compound  space group  functional  net moment [μB/atom]
Gd2Ni8P  Amm2  PBE+U  1.23